a learned potential (on structures that it relaxed and DFT didn't) gives Rb2GeW3O12 [P4332, cubic] (ion: H, by: interstitial, directions: 3) an E_m (H_i, 3D, MLIP) of 0.81 eV.
a learned potential (on structures that it relaxed and DFT didn't) predicts that cristobalite-type BPO4 (ion: H, by: interstitial, directions: 3) has an E_m (H_i, 3D, MLIP) of 0.72 eV.
a learned potential (on structures that it relaxed and DFT didn't) gives orthorhombic DyAlO3 (ion: H, by: interstitial, directions: 3) an E_m (H_i, 3D, MLIP) of 0.64 eV.